formula  system  method  remark  result
clean m-WO₃(001)  recoil ejection of O from the surface, outward normal impulse on an outermost oxygen atom bound to 1 surface tungsten atom, recoil energy 8.301 eV, one trajectory in a 1.08 nm² simulation cell at 0 K  r2SCAN molecular dynamics  -  O restoring force (t = 5.83 fs) 8.05 eV/Å; O restoring force (t = 14.12 fs) 3.58 eV/Å; O restoring force (t = 26.5 fs) 1.48 eV/Å; O restoring force (t = 43.75 fs) 0.46 eV/Å
bare Cu2O(111)  recoil ejection of O from the surface, kick along the outward normal to the O atom, which has 3 O-Cu bonds to the surface and lies 0.01 Å below the highest atom, 1.24 nm² cell at 0 K, one trajectory after a recoil of 7.197 eV  r2SCAN molecular dynamics  -  O restoring force (t = 5.94 fs) 4.19 eV/Å; O restoring force (t = 12.99 fs) 4.97 eV/Å; O restoring force (t = 23.17 fs) 1.53 eV/Å; O restoring force (t = 34.65 fs) 0.94 eV/Å; O restoring force (t = 51.74 fs) 0.51 eV/Å; O restoring force (t = 72.74 fs) 0.16 eV/Å
unpassivated a-InGaZnO₄  recoil ejection of O from the surface, one trajectory with 7.416 eV imparted along the outward normal to O lying 0.38 Å below the uppermost atom and held to the surface by 2 O-Ga bonds, 1.16 nm² surface cell at 0 K  r2SCAN molecular dynamics  a learned potential made the glass  O restoring force (t = 5.94 fs) 5.24 eV/Å; O restoring force (t = 13.4 fs) 4.97 eV/Å; O restoring force (t = 23.64 fs) 1.34 eV/Å; O restoring force (t = 33.7 fs) 0.87 eV/Å; O restoring force (t = 49.91 fs) 0.43 eV/Å; O restoring force (t = 65.3 fs) 0.18 eV/Å